Computed values

NbScN2 [R3m] by HSE06 hybrid DFT → formation enthalpy -1.7 eV per atom